At the harmonic transition-state theory on r²SCAN+rVV10//rev-vdW-DF2 level, the reaction Mo((CH$_{3}$)$_{3}$CN)2(N(CH$_{3}$)$_{2}$)2* → Mo(CH$_{3}$C(CH$_{2}$)(CH$_{3}$)N)((CH$_{3}$)$_{3}$CN)(N(CH$_{3}$)$_{2}$)2* + H* on Mo(321) precovered with 9.0 NH per nm² (in-plane cell area 1.67 nm²) (remark: the same calculation in rev-vdW-DF2 missed its lab check on clean surfaces' barriers; the barrier may be far too high, as the path may not begin at the reactant's lowest pose; the search may have missed a lower arrangement of the layer; any barrier to entering the layer is left out; may be too fast, as any rise to the separated fragments isn't counted) shows a log10 of the reactive uptake coefficient at 300 °C, excluding site blocking by the layer of -5.3.

According to harmonic transition-state theory on RPBE//rev-vdW-DF2, the elementary step RuCl2(CO)3* → RuCl2(CO)2* + CO* on Ru(0001) at an Zn precoverage of 15.7 nm⁻² (1.02 nm² surface supercell) (remark: may be too fast, as any rise to the separated fragments isn't counted) has a log10 of the reactive sticking coefficient at 300 °C of -11.0.